{"formula": "Al3ScC3", "sg": "P6_3/mmc, #194", "xc": "HSE06, on r2SCAN's cells", "HSE06 bandgap pressure coefficient dE_g/dP [meV per GPa]": -6.0, "HSE06 band gap volume deformation potential [eV]": 1.06}
{"formula": "Cu3AsO4", "sg": "I-42m, #121", "xc": "HSE06, on r2SCAN's cells", "HSE06 bandgap pressure coefficient dE_g/dP [meV per GPa]": -1.7, "HSE06 band gap volume deformation potential [eV]": 0.20}
{"formula": "CaCuAs", "sg": "P63/mmc", "xc": "HSE06, on r2SCAN's cells", "HSE06 bandgap pressure coefficient dE_g/dP [meV per GPa]": 1.3, "HSE06 band gap volume deformation potential [eV]": -0.08}
{"formula": "Al3BC3", "sg": "P63/mmc", "xc": "HSE06, on r2SCAN's cells", "HSE06 bandgap pressure coefficient dE_g/dP [meV per GPa]": 4.6, "HSE06 band gap volume deformation potential [eV]": -0.74}